| compound | symmetry | theory | volume [Å³ per atom] |
|---|---|---|---|
| Br6 Ga1 Ge1 Rb1 | P312 | DFT (PBEsol) | 34.8 |